Formula	Case	Theory	Remark	Energy relative to the bulk rutile (P42/mnm) phase and free NH3 and H2O at 0 K [meV per cation]
unsupported (110) slab of rutile TiO2 (space group P42/mnm) containing 4 cation layers	2×1 lateral cell, per face 1 × 3 O taken out and 1 × 2 N put in their place, per 38 Å² cell	HSE06 on r2SCAN+rVV10 geometries	not checked against measurements; these methods wrongly put other TiO2 phases below rutile	706.5